crystal & space group & case & theory & remark & result \\
\hline
LaGeNbO6 & P-31c & - & SevenNet-l3i5 (machine-learned potential) & - & E$_{form}$ -2.56 eV atom⁻¹ \\
CsNa2Bi & R-3m & - & rMGGAC & - & CBM effective mass 0.15 m_0 \\
Pb4H6Cl10Si4 & P-1 & -3.6% uniaxial strain along [100] & GLLB-SC & - & CBM effective mass 1.08 m_0 \\
MgZnSn2As4 & Ama2 & - & r2SCAN0 & doubtful: it includes the strain energy of another functional's geometry & ΔE vs. I-4 order 42.63 meV atom⁻¹ \\
AlB2-type CrB$_{2}$ & P6/mmm, hexagonal & - & WC & - & total magnetic moment per atom 0.39 μB per atom \\
tetragonal Ni$_{4}$CoAl$_{5}$ & P4/mmm, tetragonal & on the lattice of Ni4AgAl5 & HSE06 & - & density of states within about 0.2 eV of the Fermi energy 0.249 states/eV per atom \\
cubic FeAl & Pm-3m, cubic & +1.5% shear strain between [001] and [110] & PBEsol & - & total magnetic moment per atom 0.34 μB per atom \\
monoclinic MgHgZn$_{2}$Se$_{2}$S$_{2}$ & Cm, monoclinic & - & r2SCAN & - & E$_{form}$ -0.88 eV atom⁻¹ \\
K₂Cd₂STeSe & Cm & - & PBEsol & - & lattice parameter a 14.45 Å; length of lattice vector b 4.410 Å; cell parameter along the c axis 8.065 Å; theoretical density 4.158 g/cm^3; mean nearest-neighbour distance 2.738 Å; lattice parameter β (conventional cell) 122.7 ° \\
tetragonal CrPt$_{6}$Sb & P4/mmm, tetragonal & - & MACE-MPA-0 (machine-learned potential) & - & volume per atom 16.1 Å³ per atom \\
trigonal InAl$_{2}$B$_{5}$N$_{8}$ & P3m1, trigonal & - & rVV10 & - & E$_{form}$ -0.28 eV atom⁻¹ \\
B19 TiPt & Pmma, orthorhombic & +2% biaxial strain in the (100) plane, other dimensions held & PET-MAD-S 1.6 (machine-learned potential) & - & elastic strain energy 15.01 meV atom⁻¹; avg. in-plane stress (+ = tension) 7.317 GPa \\